Simulation summary

At the HSE06 hybrid DFT level, amorphous As24Ge11.5Se64.5 (remark: a learned potential made the glass) shows a calculated energy gap excluding band tails of 2.23 eV.
According to HSE06 hybrid DFT, amorphous La$_{0.65}$Si$_{0.35}$O$_{1.22}$N$_{0.3}$ (remark: a learned potential made the glass) has a calculated band gap E$_{g}$ including band-tail states of 4.27 eV.
At the r2SCAN with HSE06's shift level, amorphous Ta$_{2}$O$_{5}$–Bi$_{2}$O$_{3}$–TiO$_{2}$ (43.1 mol% Ta$_{2}$O$_{5}$, 29.3 mol% Bi$_{2}$O$_{3}$, 27.6 mol% TiO$_{2}$) (remark: a learned potential made the glass) shows a calculated E$_{Tauc}$ of 4.00 eV and a refractive index at 633 nm of 2.281.
According to r2SCAN meta-GGA, amorphous W$_{57}$Nb$_{12}$B$_{31}$ (at.%) (remark: a learned potential made the glass) has a density (d) of 14.81 g/cm³, an average atomic coordination of 11.7, a mean bond length ⟨d⟩ of 2.676 Å and a ΔE$_{f}$ of 0.00862 eV atom⁻¹.
According to r2SCAN with HSE06's shift, amorphous Ta$_{2}$O$_{5}$–Al$_{2}$O$_{3}$ (83 mol% Ta$_{2}$O$_{5}$, 17 mol% Al$_{2}$O$_{3}$) (remark: a learned potential made the glass) has a calculated E$_{Tauc}$ of 4.77 eV and a refractive index at 633 nm of 2.029.
At the r2SCAN meta-GGA level, amorphous SiO$_{2}$–Al$_{2}$O$_{3}$–CaO (69.1 mol% SiO$_{2}$, 23.5 mol% Al$_{2}$O$_{3}$, 7.4 mol% CaO) (remark: a learned potential made the glass) shows a static relative permittivity ε$_{r}$ of 5.44.
According to r2SCAN+rVV10, amorphous ZrO$_{2}$–ZnO (64 mol% ZrO$_{2}$, 36 mol% ZnO) (remark: a learned potential made the glass) has a density (d) of 5.618 g/cm³, an E-modulus of 130 GPa, a mean cation coordination number of 5.78, a mean bond length ⟨d⟩ of 2.099 Å and a ΔE$_{f}$ of -3.08 eV atom⁻¹.
At the r2SCAN meta-GGA level, amorphous Si$_{0.5}$La$_{0.3}$B$_{0.2}$O$_{1.48}$N$_{0.18}$ (remark: a learned potential made the glass) shows a static relative permittivity ε$_{r}$ of 10.8.